Simulation summary

When an H atom in an interstitial position near the boundary between orthorhombic HfO2(100) and amorphous SiO2 (d = 6.4 Å from interface 1 into a-SiO2, bonding: 1 O (q = +1), 1 Si (q = -1)) is calculated with HSE06 (remark: one site in one model; shallow levels aren't counted; its depth differs with its charge), the stable charge with the Fermi level at the VBM of orthorhombic HfO2 is 1 e and the stable charge with the Fermi level at the CBM of orthorhombic HfO2 is -1 e.